Relaxed structures from a DFT study of these cases:
- solid Pb(C9H16NS2)2 (C9H16NS2 has SMILES CCN(C(=S)[S-])C1CCCCC1); molecular crystal
- gaseous Pb(C9H16NS2)2 (C9H16NS2 has SMILES CCN(C(=S)[S-])C1CCCCC1)

They can include metastable forms, forms that only their symmetry keeps from distorting, and reference structures, such as a clean host or a free molecule. Many lattices were held, and may come from another functional.

The crystal (Pb(C9H16NS2)2), relaxed in rev-vdW-DF2 with the lattice free:
{"group": "P-1", "cell": {"a": 9.746, "b": 10.06, "c": 11.41, "alpha": 95.96, "beta": 95.87, "gamma": 98.4}, "sites": [["C", "2i", 0.0145, 0.1906, 0.2567], ["C", "2i", 0.0172, 0.0722, 0.1616], ["C", "2i", 0.0936, 0.6848, 0.228], ["C", "2i", 0.0943, 0.7174, 0.4441], ["C", "2i", 0.1179, 0.3147, 0.2386], ["C", "2i", 0.1335, 0.3293, 0.6911], ["C", "2i", 0.1563, 0.8656, 0.4835], ["C", "2i", 0.1645, 0.0354, 0.1635], ["C", "2i", 0.1851, 0.4734, 0.664], ["C", "2i", 0.1954, 0.2221, 0.617], ["C", "2i", 0.2657, 0.2806, 0.2347], ["C", "2i", 0.2669, 0.1583, 0.1418], ["C", "2i", 0.3449, 0.5042, 0.6769], ["C", "2i", 0.3553, 0.2561, 0.6311], ["C", "2i", 0.4041, 0.3981, 0.5995], ["C", "2i", 0.4595, 0.0275, 0.208], ["C", "2i", 0.4922, 0.0777, 0.3403], ["C", "2i", 0.4989, 0.1999, 0.0731], ["H", "2i", 0.0167, 0.8993, 0.9266], ["H", "2i", 0.0188, 0.6811, 0.5036], ["H", "2i", 0.0437, 0.159, 0.3448], ["H", "2i", 0.0574, 0.0174, 0.8253], ["H", "2i", 0.0755, 0.9309, 0.4746], ["H", "2i", 0.0826, 0.3524, 0.1546], ["H", "2i", 0.0921, 0.7845, 0.7438], ["H", "2i", 0.1199, 0.3989, 0.3096], ["H", "2i", 0.1421, 0.5467, 0.7233], ["H", "2i", 0.1439, 0.484, 0.5719], ["H", "2i", 0.156, 0.2168, 0.5219], ["H", "2i", 0.1618, 0.1217, 0.645], ["H", "2i", 0.1667, 0.9491, 0.0962], ["H", "2i", 0.1668, 0.3227, 0.7854], ["H", "2i", 0.1777, 0.6542, 0.4478], ["H", "2i", 0.1941, 0.0031, 0.2511], ["H", "2i", 0.202, 0.8785, 0.577], ["H", "2i", 0.2327, 0.1861, 0.0534], ["H", "2i", 0.2391, 0.8992, 0.4294], ["H", "2i", 0.3053, 0.2568, 0.3231], ["H", "2i", 0.3378, 0.3685, 0.215], ["H", "2i", 0.3684, 0.4032, 0.5049], ["H", "2i", 0.3786, 0.6069, 0.6539], ["H", "2i", 0.3791, 0.9367, 0.1928], ["H", "2i", 0.3875, 0.5049, 0.771], ["H", "2i", 0.3972, 0.249, 0.7238], ["H", "2i", 0.3977, 0.0956, 0.3806], ["H", "2i", 0.3978, 0.1804, 0.5743], ["H", "2i", 0.4324, 0.8275, 0.6442], ["H", "2i", 0.4471, 0.002, 0.8273], ["H", "2i", 0.4621, 0.9991, 0.6135], ["H", "2i", 0.4807, 0.5802, 0.39], ["N", "2i", 0.0213, 0.6957, 0.3226], ["N", "2i", 0.4116, 0.1292, 0.1367], ["Pb", "2i", 0.2684, 0.5832, 0.0176], ["S", "2i", 0.0114, 0.667, 0.0854], ["S", "2i", 0.2731, 0.6891, 0.2514], ["S", "2i", 0.326, 0.8192, 0.9167], ["S", "2i", 0.4402, 0.3102, 0.9803]]}

A free molecule (18 C, 32 H, 2 N, 1 Pb and 4 S atoms), relaxed in rev-vdW-DF2:
57
pbc="F F F"
H -2.605 3.664 1.317
H -1.815 3.851 -0.27
H -1.466 2.422 0.741
H 5.144 -2.071 -1.11
H 3.733 -3.149 -0.969
H 5.008 -3.172 0.282
H -3.881 1.696 0.53
H -4.195 3.07 -0.546
H 4.384 -0.832 0.962
H 3.213 -0.74 -0.36
H -4.781 4.197 -5.724
H -5.175 4.563 -4.036
H 5.515 -3.384 4.552
H 4.557 -3.472 6.039
H -4.59 1.771 -5.189
H -6.178 2.374 -4.688
H -2.763 5.03 -4.479
H -2.527 3.371 -5.052
H 2.52 -4.068 4.733
H 3.827 -5.2 4.349
H 3.151 -1.559 5.29
H 4.86 -1.095 5.267
H -5.116 0.908 -2.923
H -5.412 2.56 -2.332
H -1.743 3.576 -2.7
H -3.327 4.216 -2.208
H 4.342 -3.934 2.259
H 2.626 -4.412 2.276
H 4.98 -1.504 2.825
H 3.69 -0.33 3.185
H -2.767 1.449 -3.417
H 2.009 -2.183 3.19
S -2.312 -0.303 0.393
S -2.181 -0.69 -2.57
S 0.152 -2.809 1.763
S 1.035 -1.764 -0.894
C -2.553 0.298 -1.218
C 1.384 -2.161 0.761
N -3.03 1.556 -1.375
N 2.632 -1.935 1.242
C -2.252 3.122 0.426
C 4.437 -2.526 -0.4
C -3.418 2.367 -0.21
C 3.688 -1.427 0.355
C -4.599 3.876 -4.685
C 4.502 -3.222 4.967
C -5.099 2.444 -4.474
C -3.11 3.992 -4.347
C 3.513 -4.148 4.251
C 4.116 -1.751 4.786
C -4.817 1.961 -3.047
C -2.824 3.529 -2.913
C 3.376 -3.776 2.771
C 3.989 -1.386 3.3
C -3.324 2.095 -2.718
C 2.959 -2.303 2.639
Pb -1.48 -2.659 -0.597

A free molecule (18 C, 32 H, 2 N, 1 Pb and 4 S atoms), relaxed in rev-vdW-DF2:
57
pbc="F F F"
H -2.073 2.655 0.101
H -3.663 3.242 -0.451
H -2.819 1.97 -1.372
H 3.048 -3.563 -3.619
H 4.367 -3.722 -2.433
H 4.21 -2.226 -3.39
H -3.913 1.646 1.496
H -4.719 1.059 0.026
H 2.225 -3.264 -1.26
H 3.338 -1.893 -1.042
H -0.815 -0.121 5.493
H -2.026 1.036 4.919
H 3.876 1.888 -0.204
H 3.175 3.417 -0.759
H 0.169 -0.274 3.206
H 0.14 1.414 3.744
H -3.023 -1.246 5.041
H -1.74 -1.887 4.003
H 0.952 2.329 -1.057
H 1.527 2.085 0.602
H 2.709 2.427 -2.999
H 4.428 2.267 -2.608
H -0.653 1.193 1.368
H -1.921 1.842 2.431
H -3.775 -1.49 2.641
H -3.852 0.198 3.194
H 2.291 -0.214 0.042
H 0.579 -0.042 -0.413
H 4.103 -0.089 -1.916
H 3.5 0.138 -3.572
H -1.577 -1.087 1.588
H 1.196 0.424 -2.749
S -2.181 -2.39 -0.258
S -4.029 -0.616 -1.8
S 0.224 -3.688 -2.777
S -0.702 -0.883 -3.241
C -3.071 -0.903 -0.41
C 0.533 -2.004 -2.745
N -2.985 0.026 0.57
N 1.72 -1.527 -2.302
C -3.023 2.351 -0.361
C 3.646 -3.018 -2.877
C -3.739 1.287 0.47
C 2.745 -2.447 -1.784
C -1.417 0.164 4.615
C 3.11 2.323 -0.875
C -0.505 0.569 3.453
C -2.346 -0.985 4.212
C 1.726 1.822 -0.451
C 3.422 1.923 -2.32
C -1.32 0.941 2.209
C -3.16 -0.634 2.962
C 1.6 0.308 -0.646
C 3.318 0.405 -2.518
C -2.229 -0.226 1.812
C 1.928 -0.079 -2.096
Pb -2.528 -2.828 -2.897
